Simulation summary

Task: estimate the ωB97X-D3(BJ) result for the initial complex formed between MoI₄ and SiH₂ in the gas phase en route to the insertion product Mo(SiH₂I)I₃ (triplet state).
Answer: S_rel (298 K, 1 bar, separated reactants as zero) -141.5 J/(mol K), r_Mo–H (extra reactant–reactant bond) 1.89 Å, Mayer bond order of the additional Mo–H bond between the two reactants 0.35, sum of Hirshfeld atomic charges Σq over the fragment from reactant 1 0.12 e and net unpaired spin population on the atoms from the first reactant 1.97

Q: What does harmonic transition-state theory on rev-vdW-DF2 give for AlClF* → AlF* + Cl* on D0₂₃-ZrAl₃(110), Al-terminated (remark: this method missed its lab check on barriers)?
A: The log10 of the forward rate coefficient in s⁻¹ at 200 °C is 9.1, the log10 of the forward rate coefficient in s⁻¹ at 300 °C is 9.8, the log10 of the forward rate coefficient in s⁻¹ at 400 °C is 10.3 and the log10 of the reverse rate coefficient in s⁻¹ per surface site at 300 °C, for unit coverages of the reacting species is 11.4.

Q: What does DFT (PBEsol) give for Mg_6 on fully CH₃-terminated Si(111) (one CH₃ on each top Si atom) (no reaction with the surface) (remark: the same calculation in r2SCAN+rVV10 missed its lab check; a larger cell may hold a lower, longer shape; the heaped form may be barely stable, or a saddle)?
A: The E(heaped or upright) − E(flat-lying) is -0.41 eV.

Task: estimate the HSE06+D3(BJ) result for interstitial H near the interface of amorphous HfO2 on monolayer WS2 (5.6 Å into the amorphous HfO2 from interface 2, bonded to 1 O at charge +1, bonded to 3 Hf at charge -1, Fermi level at the VBM of monolayer WS2, against H2 molecules) (remark: one site in one model; its depth differs with its charge; not checked against measurements).
Answer: formation energy (q = +1) -2.21 eV